Calculated properties

We ran B3LYP-D4/C-PCM on the intermediate in the aqueous cleavage of the In-O bond of In(OH)2(H2O)-OIn(OH)2(H2O) (a cluster model of In2O3) by H2O2 (keeping its O-O bond) (3 further explicit waters, etchant at 1 mol/L, a path on which the metal first binds the new group; at this point: with the bond whole and a new group other than water on the metal) and found that its In-O distance (bond to the leaving group) is 2.198 Å.
When the band of the Hf-O stretch of O bonded to Hf and two Zn (mixed with the Zn-O stretch of O bonded to Hf and two Zn; skeletal bend at Zn bonded to four O; one mode per cell) at the reacting site after the step O-HfCl3* + H2O → O-HfCl2(OH)* + HCl (earlier: HfCl4 binds at O-H and loses Cl as HCl) on OH-terminated amorphous InGaZnO4 (6.9 OH nm⁻²) (simulation cell of 1.2 nm²) is calculated with r2SCAN+rVV10 (remark: one small patch, and a learned potential made the glass; other bonds also changed, which the equation doesn't show; the product may have lower forms), the mean length of the stretching bonds is 1.961 Å, the Cartesian force constant between the bond's two atoms (along the bond) is 16.1 eV/Å² and the share of the named motion in the band is 46 %.
When (CH3)3CNH2* dissociation to (CH3)3CNH* + H* on CO/Mo(110) with 10.7 CO species/nm² (A = 1.12 nm²) is calculated with harmonic transition-state theory on r2SCAN+rVV10//rev-vdW-DF2 (remark: the same calculation in rev-vdW-DF2 missed its lab check on clean surfaces' barriers; may be too fast, as any rise to the separated fragments isn't counted), the log10 of the forward rate constant in s⁻¹ (200 °C) is 2.4, the log10 of the forward rate constant in s⁻¹ (300 °C) is 3.8, the log10 of the forward rate constant in s⁻¹ (400 °C) is 4.8 and the log10 of the reaction probability per collision from the gas (300 °C, if the layer doesn't block it) is -8.8.
When an O atom (bonded to 1 Ga and 2 Zn; to 1 Ga and 3 Zn without the defect; 2.71 Å from the defect) at an O vacancy (charge +2; the missing O was bonded to 2 Ga and 1 Zn; nearest metals Zn at 2.1 Å, Ga at 2.1 Å, Ga at 2.5 Å, Ga at 3.1 Å and Ga at 3.7 Å) in amorphous Ga-Zn oxide (Ga:Zn = 1:1) is calculated with LAK on r2SCAN geometries (remark: such values missed their lab check; a learned potential made the glass; includes a lasting rearrangement of the glass), the quadrupole coupling C_Q of ¹⁷O is 4.12 MHz.
When O vacancy near the amorphous ZrO2/amorphous Al2O3 interface (at a depth of 1.9 Å in amorphous Al2O3 from interface 1) is calculated with r2SCAN (remark: one site in one model; the glass itself may hold the carrier; includes a wider rearrangement of the stack; a lower structure may be missing; the same calculation in HSE06 missed its lab check), the transition level above valence band of amorphous ZrO2 (+2/0) is 3.73 eV.
When La on Hf's site next to interstitial Cu in monoclinic HfO2 [P21/c] (charge -2) is calculated with r2SCAN, the Bader charge of O (one atom 3.7 Å from the defect's centre, the lower in value of 2 sorts there) is -1.36 e, the Bader charge of O (one atom 3.7 Å from the defect's centre, the higher in value of 2 sorts there) is -1.30 e, the Bader charge of Hf (one atom 3.9 Å from the defect's centre) is 2.49 e, the Bader charge of O (one atom 4.2 Å from the defect's centre) is -1.31 e, the Bader charge of O (one atom 4.6 Å from the defect's centre) is -1.30 e and the Bader charge of Hf (one atom 5.3 Å from the defect's centre) is 2.63 e.
We ran LAK on r2SCAN geometries on an O atom (bonded to 1 In and 2 Ga; 2.76 Å from the defect) at an O vacancy holding one H (charge +1; as H on metal; the missing O was bonded to 1 In, 1 Ga and 2 Zn; nearest metals Zn at 1.9 Å, Zn at 1.9 Å, In at 2.2 Å, Ga at 2.5 Å and Ga at 3.6 Å) in amorphous InGaZnO_x (In/Ga/Zn molar ratio 1/4/1) (remark: such values missed their lab check; a learned potential made the glass) and found that its quadrupole coupling C_Q of ¹⁷O is 5.29 MHz.
When S on Si's site next to Sb on Si's site in diamond cubic Si [Fd-3m] (charge 0, spin 1/2, about C3v symmetry, nucleus: Si with 4 Si at 2.36 to 2.37 Å, 5.87 Å from the atom with the most spin, mean of 6 alike) is calculated with DD-PBE0 on HSE06 geometries (remark: the cell is far too small for this state; the isotropic part lacks core polarization), the isotropic ²⁹Si hyperfine coupling a is -19.9 MHz and the axial ²⁹Si hyperfine coupling b (A∥ = a + 2b) is -0.43 MHz.
We ran DD-PBE0 on HSE06 geometries on a boron–nitrogen defect pair (B_N–N_B) in hexagonal BN (at the measured lattice, charge +1, spin 1/2, about Cs symmetry, nucleus: N with 3 B at 1.41 to 1.46 Å, 2.92 Å from the atom with the most spin) and found that its isotropic ¹⁴N hyperfine coupling a is 2.45 MHz, its axial ¹⁴N hyperfine coupling b (A∥ = a + 2b) is 3.17 MHz, its quadrupole coupling eQVzz/h of ¹⁴N is -1.00 MHz and its net spin on the atom (in its Voronoi cell) is 0.060 electrons.
We ran r2SCAN+rVV10 on layered hexagonal (held flat) ZnO with Li on 25% of the cation sites and Ga on 25% of the cation sites (stress-free, one quasi-random Zn24Li12Ga12O48 cell) and found that its effective coordination number of O is 4.2 and its mean bond length of O is 1.980 Å.
We ran r2SCAN on an O atom (bonded to 1 Ga and 2 Zn; 2.71 Å from the defect) at an O vacancy with one H 3.6 Å away (charge -1; as H on metal; the missing O was bonded to 4 Zn; the metals nearest to the vacant site are Zn at 1.6 Å, In at 1.6 Å, Zn at 1.9 Å, Zn at 3.3 Å and Zn at 3.5 Å) in amorphous InGaZnO_x (In/Ga/Zn molar ratio 1/3/6) (remark: not checked against measurements; a learned potential made the glass; metals trap two of the electrons, and in HSE06 such forms are almost never as stable as charge +1; without the cell's charged background, about 0.2 eV higher per unit of positive charge; with the core hole its sign may differ) and found that its initial-state O 1s binding-energy shift (relative to its element's mean in the defect-free film) is -0.59 eV and its initial-state O 1s binding-energy shift (relative to the same atom without the defect) is -0.13 eV.
We ran r2SCAN+rVV10 on a Cl atom (bonded to Ge, and to Cu of the surface; one of 2 alike) of intact adsorbed GeCl2 on clean Cu(111) (coverage 1.14 × 10¹⁴ cm⁻²) (remark: at best metastable, as a reacted form is lower) and found that its bond length Cl-Ge is 2.38 Å, its bond length Cl-Cu (to the surface) is 2.37 Å and its height above the adsorbate-free surface's top heavy atom is 2.4 Å.
When the reaction Si2H6* → SiH3SiH2* + H* on Si-terminated MnP-type RhSi(011) (axes b < a < c) precovered with 4.4 CH2CHCH2 per nm² (1.58 nm² cell) is calculated with harmonic transition-state theory on rev-vdW-DF2 (remark: this method missed its lab check on clean surfaces' barriers; an adsorbed state may be short-lived; the barrier may be too high, as the path starts above the reactants' lowest state; the layer rearranges into a higher form than its reference, and a lower one may exist; the saddle is mainly another motion than the bond's breaking), the log10 of the forward rate constant in s⁻¹ (200 °C) is -1.1, the log10 of the forward rate constant in s⁻¹ (300 °C) is 0.9 and the log10 of the forward rate constant in s⁻¹ (400 °C) is 2.3.
When the reaction TiF4* → TiF3* + F* on Al-terminated Al3Ti(110) precovered with 17.1 H per nm² (1.4 nm² cell) is calculated with rev-vdW-DF2 (remark: the layer rearranges into a higher form than its reference, and a lower one may exist; the search may have missed a lower arrangement of the layer), the Ti-F distance in the transition state (breaking bond) is 3.75 Å, the magnitude of the transition state's imaginary frequency (rigid slab) is 54 cm-1, the net Bader charge on the adsorbate in the transition state is -2.14 e and the zero-point correction to the forward barrier is -0.02 eV.
We ran HSE06 on chlorine incorporated in place of oxygen in an amorphous In-Ga-O network (In-to-Ga ratio of 2 to 1) (remark: a learned potential made the glass; not checked against measurements; a lower hop is often missed; one hop doesn't show how mobile it is) and found that its standard deviation over sites of the lowest single-hop barrier (charge +1, Cl moves to another place) is 0.60 eV.
When a C atom (bonded to 3 H and Si; one of 3 alike) of intact adsorbed SiMe3(NMe2) on bare InP(110) (coverage 0.68 per nm²) is calculated with HSE06 ΔSCF on r2SCAN+rVV10 geometries (remark: not checked against measurements), the core-level C 1s binding-energy shift (relative to C bonded to 3 H and Si in gaseous SiMe3(NMe2)) is -0.21 eV.
We ran harmonic transition-state theory on r2SCAN+rVV10//rev-vdW-DF2 on Al(CH3)3Cl* → Al(CH3)3* + Cl* on C-precovered, Al-terminated Al3Ta(110) (8.6 C/nm²) (A = 1.4 nm²) (remark: the same calculation in rev-vdW-DF2 missed its lab check on clean surfaces' barriers; the surface itself rearranges; the layer rearranges into a lower form than its reference; the layer has a lower arrangement that the search missed; counts from the reactant's rearranged layer; may include a further rebuilding of the surface) and found that its log10 of the forward rate constant in s⁻¹ (200 °C) is 8.3, its log10 of the forward rate constant in s⁻¹ (300 °C) is 9.3 and its log10 of the forward rate constant in s⁻¹ (400 °C) is 10.0.
We ran LAK ΔSCF on r2SCAN geometries on the nearest metal to an H on metal at interstitial H (charge -1) in amorphous InGaZnO_x (In/Ga/Zn molar ratio 1/1/2) (remark: not checked against measurements; a learned potential made the glass; without the cell's charged background, about 0.2 eV higher per unit of positive charge; some sites include a lasting rearrangement of the glass; most sites probably have a lower form) and found that its core-level Zn 2p binding-energy shift (relative to its element's mean in the defect-free film, lowest of 22 sites where that is Zn) is -0.62 eV, its core-level Zn 2p binding-energy shift (relative to its element's mean in the defect-free film, highest of 22 sites where that is Zn) is 0.73 eV, its core-level Zn 2p binding-energy shift (relative to its element's mean in the defect-free film, mean over the 16 sites where it's bonded to 3 O and 1 H) is -0.05 eV and its core-level Zn 2p binding-energy shift (relative to its element's mean in the defect-free film, mean over the 5 sites where it's bonded to 4 O and 1 H) is -0.14 eV.
When an I atom (in I3Ti; bonded to Ti; accepting an H bond from N; one of 3 alike) of the adsorbed product of the step N-H* + TiI4 → N-TiI3* + HI on TiN(111) with a complete NH monolayer at the would-be N positions (coverage 1.08 × 10¹⁴ cm⁻²) is calculated with PBEsol ΔSCF on r2SCAN+rVV10 geometries (remark: not checked against measurements; an idealized termination; the product may have lower forms), the core-level I 3d5/2 binding-energy shift (relative to I bonded to Ti in gaseous titanium tetraiodide, after adding the adsorbate-free surface's work function) is -5.00 eV.
When the reaction between adsorbed Al(CH3CH(CH2)CH3)3Cl and adsorbed RuCl(CO)3 that produces adsorbed Al(CH3CH(CH2)CH3)2Cl and adsorbed Ru(CH3CH(CH2)CH3)Cl(CO)3 on RuAl(110) terminated by aluminum and ruthenium is calculated with harmonic transition-state theory on rev-vdW-DF2 (remark: this method missed its lab check on barriers; a ligand is bound by another atom than usual; a much lower path may exist), the log10 of the backward rate constant in s⁻¹ (300 °C, per site at unit coverages) is -12.5.
We ran r2SCAN ΔSCF on r2SCAN+rVV10 geometries on a surface Al atom (bonded to 6 Ni and 2 Al, and to Cl of the adsorbate; 0.1 Å above the adsorbate-free surface's top heavy atom; one of 4 alike) beside intact adsorbed NbCl5 on bare NiAl(110) (coverage 1.08 per nm²) (remark: its lab check passed, but had no case like this) and found that its core-level Al 2p3/2 binding-energy shift (relative to the substrate's own line) is 0.38 eV, its initial-state part of the Al 2p3/2 shift (relative to the substrate's own line) is 0.49 eV and its final-state (screening) part of the Al 2p3/2 shift (relative to the substrate's own line) is -0.11 eV.
We ran TASK on an N vacancy near the interface of SiO2 on the polar faces of Al0.25Ga0.75N (5.8 Å into the Al0.25Ga0.75N from interface 2, the N face, (000-1), of Al0.25Ga0.75N against SiO2, at a site bonded to 2 Al + 2 Ga) (remark: one site in one model; a metastable level in HSE06; includes a wider rearrangement of the stack; the same calculation in HSE06 missed its lab check) and found that its transition level above valence band of Al0.25Ga0.75N (+2/+1) is 0.21 eV.
When H adatom on Ir(211) precovered with 5.5 O atoms per nm² (A = 1.09 nm²) is calculated with RPBE//rev-vdW-DF2 (remark: the same calculation in rev-vdW-DF2 missed its lab check on clean surfaces), the formation energy (against H2(g)) is -0.33 eV and the change in adsorption energy from the clean surface (positive if weaker) is 0.32 eV.
When substitutional Ta at a lattice site 4.0 Å below the ferromagnetic Ni(111) surface is calculated with rev-vdW-DF2, the height of Ta above the clean surface's top atoms is -3.95 Å, the displacement of Ta from the lattice site is 0.06 Å, the distance from Ta to the nearest Ni is 2.49 Å, the Bader charge of Ta is 1.22 e, the change in the slab's magnetic moment is -4.6 μB and the largest displacement of a host atom is 0.12 Å.
We ran optB88-vdW//rev-vdW-DF2 on the reaction SiBrI* → SiI* + Br* on Si-terminated ZrSi2(021) (axes c < a < b) (remark: the same calculation in rev-vdW-DF2 missed its lab check) and found that its activation barrier from the adsorbed reactant is 0.16 eV.
When Ge on Si's site next to a vacancy of O in alpha-quartz SiO2 [P3221] (net spin 0 μB at charge +2 and 1 μB at charge +1) is calculated with r2SCAN (remark: one charge is never the lowest (negative U); an unsure charge correction; one vibration describes it poorly; such values missed their lab check), the Huang Rhys factor (charge +2, from the geometry of charge +1) is 88, the effective phonon energy (charge +2, along the +2/+1 configuration coordinate) is 18 meV, the Huang Rhys factor (charge +1, from the geometry of charge +2) is 96 and the effective phonon energy (charge +1, along the +2/+1 configuration coordinate) is 29 meV.
When the aqueous cleavage of the Si-O bond of SiF3-OSi(OH)3 (a cluster model of SiO2) by HF2⁻ (2 further explicit waters, etchant at 1 mol/L, associative path) is calculated with ωB97M-V/SMD//B3LYP-D4 (remark: this method missed its lab check), the electronic energy of the fourth transition state relative to the separated reactants (Si-O breaks) is -102.3 kJ/mol and the electronic energy of the product complex relative to the separated reactants is -130.9 kJ/mol.
We ran PBEsol on r2SCAN geometries on Ge on Ti's site in amorphous Ti38B25N37 (mean over sites) (remark: not checked against measurements; a learned potential made the glass; some hops don't start from their lowest state; sites were chosen for an easy hop of the host's atom) and found that its binding energy to a neighbouring Ti vacancy (positive if they attract) is 0.20 eV.
When the band of the antisymmetric C-H stretch of CH3 bonded to N (2 modes per cell) at the reacting site before the step NMe2* → NMe* + CH3* (earlier: NMe2 is adsorbed alone) on clean Ru(0001) (simulation cell of 1.0 nm²) is calculated with rev-vdW-DF2 (remark: such values missed their lab check in r2SCAN+rVV10), the harmonic wavenumber (intensity-weighted mean) is 2950 cm-1.
When the gas-phase oxidative addition Rh(C2H4)(acac) + N2H4 → Rh(C2H4)(acac)(NH2)2 (acac: acetylacetonate) is calculated with ωB97M-V//ωB97X-D3(BJ) (remark: this method missed its lab check on activation energies; spin-contaminated), the activation enthalpy at 298 K (from separated reactants, singlet path) is 52.9 kJ/mol.
When the reaction of [Ta(C2H3O2)2(OH)3] with H2O in water to give [TaO(C2H3O2)2(OH)2(H2O)]⁻ and H⁺ (ligand, in any protonation state: acetate) is calculated with r2SCAN-D4/SMD//B3LYP-D4 with no outer waters and a literature proton hydration energy (remark: the same calculation in ωB97M-V/SMD missed its lab check; the method's mean absolute error on like measurements is 4.0 log units), the pKa at 25 °C is 4.6.
We ran HSE06 on r2SCAN+rVV10 geometries on Ba- and W-codoped o-Hf0.5Zr0.5O2 (Pca2₁), Ba at 6.25% and W at 6.25% of the cation sublattice (stress-free boundary conditions, one quasirandom Hf14Zr14Ba2W2O64 simulation cell, whole-cell polarization switching that swaps polar and spacer layers) and found that its computed band gap (at the transition state) is 4.10 eV.